Calculated properties

Crystal & Space group & Method & Result \\
\hline
Ag$_{2}$CdSe$_{2}$SnTe$_{2}$ & Fmm2, #42 & HSE06 & calculated smallest direct gap 0.41 eV; calculated E$_{g}$ (with SOC) 0.32 eV \\
Bi$_{3}$Rh & Im-3, #204 & r2SCAN+rVV10 & G-modulus 41 GPa; E-modulus 106 GPa \\